1. N at the Σ13 symmetric tilt grain boundary of fcc Cu with boundary plane (510) and tilt axis [001], 1 solute atom per 0.98 nm²: r²SCAN (remark: not checked against measurements) ΔE_seg,FS from interstitial bulk Cu, minimum-energy site on either fracture surface, negative if bound -1.61 eV
2. a-SiO2/a-InGaZnO4 stack, Si atom (bonded to 1 F at 1.58 Å and 3 O at 1.58 to 1.66 Å; bonded to the added F; 1.5 Å into the amorphous SiO2 from the interface) at an O vacancy with added F (charge +1; 2.1 Å into the amorphous SiO2 from the interface) in a stack: PBEsol ΔSCF on HSE06 geometries (remark: atoms' shifts narrowly missed their lab check; one small model of the interface; includes a wider rearrangement of the stack; atoms move off their sites; the frozen core made Si's shifts 12% too large in test molecules) Si 2p XPS peak shift toward higher binding energy from the average position inside the amorphous SiO2 before the defect is introduced 0.29 eV, initial-state term of the Si 2p XPS chemical shift, measured from the mean peak position within the amorphous SiO2 layer of the model without the defect 0.48 eV, total minus initial-state Si 2p BE shift, both measured from the mean line inside the amorphous SiO2 with the defect absent -0.19 eV
3. electron-induced dipolar dissociation of gaseous SbH2(SH) into SbH2⁺ and SH⁻: ωB97M-V//ωB97X-D3(BJ) (remark: not checked against measurements) thermodynamic threshold (T = 0 K) 8.85 eV
4. free-standing (110) slab of tetragonal (P42/nmc) Hf0.5Zr0.5O2 with 6 cation layers, cations ordered in alternating Hf and Zr planes, 2 HF added to each face of the 26 Å² surface cell, Miller indices for a 3.6 × 3.6 × 5.2 Å cell: one-shot HSE06 on r2SCAN+rVV10 orbitals and geometries (remark: this method missed its lab check; it may have no barrier to the lower form; sensitive to the arrangement of H; only metastable; the k-mesh can miss a band edge) ionization energy from the bulk VBM averaged over both surfaces 8.25 eV
5. SrRuO3(001)/wz-AlN(0001)/SrRuO3(001) heterostructure in short circuit with SrO electrode termination at both interfaces, 8 cation layers in the film, cubic perovskite-type SrRuO3 strained to the film's in-plane lattice, sharp-interface monodomain model: HSE06 band edges on the r2SCAN+rVV10 line-up (remark: this method missed its lab check; an electrode reconstructed; carriers spilled into the film in r2SCAN+rVV10, so barriers and fields reflect a pinned band edge, not the interface) n-type Schottky barrier with polarisation pointing away from the interface 5.16 eV, n-type SBH (polarization into the interface) 0.19 eV, p-type Schottky barrier with polarisation pointing away from the interface 0.31 eV, E_F − E_V at the interface that the polarisation points towards 5.28 eV
6. zinc blende GaAs (space group F-43m), arsenic self-interstitial, charge +1, atom: Ga with 4 As at 2.45 to 2.51 Å, 4.2 Å from the defect: HSE06 ΔSCF on r2SCAN geometries (remark: such values missed their lab check, which had only other elements; one k-point can split like atoms by about 0.3 eV) Ga 2p BE shift vs. pristine crystal 0.33 eV
7. hydroxylated monoclinic HfO2(-111), with 2.3 terminal OH and 2.3 bridging OH per nm², Hf atom (in C4H12HfN2; bonded to 2 N, and to 4 O of the surface) of the adsorbed product of the step O-H* + O-Hf(NMe2)3* → (O)2Hf(NMe2)2* + HNMe2 (earlier: Hf(NMe2)4 binds at O-H and loses NMe2 as HNMe2), coverage 0.76 per nm²: PBEsol ΔSCF on r2SCAN+rVV10 geometries (remark: its lab check passed, but had no case like this; its calibration, in a metal, may not carry over; the product may have lower forms; less sure for a transition metal in a compound) binding energy E_b of the hafnium 4f7/2 level with respect to the vacuum level of the surface without adsorbates (calibrated to one measured line) 20.04 eV
8. gaseous Si(SiH3)F3, name: trifluoro(silyl)silane: ωB97M-V//ωB97X-D3(BJ) vertical ionization energy 11.80 eV, first adiabatic ionization energy 10.60 eV